Computed values

According to r2SCAN+rVV10, a C atom (in C2H5S; bonded to 2 H, C and S) of reacted EtSH (split into C2H5S (on Ta) and H (on Ta)) on uncovered (110) face of tantalum (surface coverage 0.81 nm⁻²) (remark: other products may be lower) has a bond length C-H of 1.09 Å, a bond length C-C of 1.51 Å, a bond length C-S of 1.85 Å and a height above the adsorbate-free surface's top heavy atom of 3.4 Å.
According to HSE06, interstitial O in amorphous In-Ga-Zn oxide (In:Ga:Zn = 2:1:1) (at a site where it rests at charge 0 as a peroxide ion, with O bonded to Zn at 2.09 Å, Zn at 2.13 Å, In at 2.36 Å, and O bonded to Ga at 1.95 Å, Zn at 2.08 Å, In at 2.36 Å, Fermi level at the conduction band minimum, against ½O2) (remark: a learned potential made the glass; not checked against measurements, and a related check on crystals missed; a single hole may be bound too weakly; one site in one model; includes a lasting rearrangement of the glass) has a formation energy (charge -1) of 0.46 eV.
According to ωB97M-V/SMD//B3LYP-D4, the first intermediate in the aqueous cleavage of the Si-O bond of Si(OH)2F-OSi(OH)3 (a cluster model of SiO2) by water (3 further explicit waters, in pure water, associative path; at this point: adduct) has a Si-O Wiberg bond order (bond to the leaving group) of 0.67, an intrinsic atomic orbital charge on the central Si of 1.93 e and an intrinsic atomic orbital charge on the leaving O of -1.03 e.
According to r2SCAN ΔSCF on r2SCAN+rVV10 geometries, a C atom (bonded to H and 2 C; C-C 1.35 to 1.46 Å; the lower in binding energy of 2 such) of gaseous 1-isopropylcyclopentadiene (iPrCpH) (isolated molecule) has a core-level C 1s binding energy (from the vacuum level, calibrated to one measured line) of 289.78 eV, a core-level C 1s binding-energy shift (relative to C bonded to 4 H in gaseous CH4) of -1.06 eV, an initial-state part of the C 1s shift (relative to C bonded to 4 H in gaseous CH4) of 0.30 eV and a final-state (screening) part of the C 1s shift (relative to C bonded to 4 H in gaseous CH4) of -1.36 eV.
At the r2SCAN+rVV10 on rescaled rev-vdW-DF2 geometries level, substitutional O at a site 1.8 Å below the Rh(100) surface (optimized geometry has O off its nominal site) (remark: the same calculation in rev-vdW-DF2 missed its lab check on pure metals; metastable, as the impurity lies over 1 eV lower away from the site) shows a substitution energy (O taken from gaseous H2O minus H2, Rh returned to solid Rh) of 3.73 eV and a segregation energy (from the like site 3.7 Å deep, negative if this site is favored) of -0.05 eV.
At the r2SCAN+rVV10 level, a free-standing (110) film of 8 cation layers cut from monoclinic (P21/c) HfO2 (with 3 HF taken up on each face per 38 Å² cell) (remark: not checked against measurements) shows an effective coordination number in cation layer 1 (counted from the surface, mean of both faces) of 6.5, an effective coordination number in cation layer 2 (counted from the surface, mean of both faces) of 6.8, an effective coordination number in cation layer 3 (counted from the surface, mean of both faces) of 6.7 and an effective coordination number in cation layer 4 (counted from the surface, mean of both faces) of 6.8.
According to r2SCAN, Zn_Ru at the Σ3 (112)[1-10] STGB in CsCl-type RuAl (energetically preferred site, 0.87 nm² of boundary area per solute atom) (remark: the host has moments that may be an artifact) has a shortest Zn-Ru distance from the solute of 2.58 Å, a shortest Zn-Al distance from the solute of 2.61 Å, a Bader charge of the Zn solute of -0.25 e and a Voronoi volume of the Zn solute of 14.2 Å³.
At the r2SCAN level, an O atom (bonded to 1 In, 1 Ga and 1 Zn; 3.20 Å from the defect) at interstitial H (charge +1; as a hydroxyl; nearest metals Zn at 2.3 Å, Zn at 2.4 Å, Ga at 2.5 Å, In at 2.9 Å and In at 2.9 Å) in a-InGaZnO (In:Ga:Zn = 2:1:3) (remark: not checked against measurements; a learned potential made the glass; without the cell's charged background, about 0.2 eV higher per unit of positive charge; with the core hole its sign may differ) shows an initial-state O 1s binding-energy shift (relative to its element's mean in the defect-free film) of -0.55 eV and an initial-state O 1s binding-energy shift (relative to the same atom without the defect) of 0.13 eV.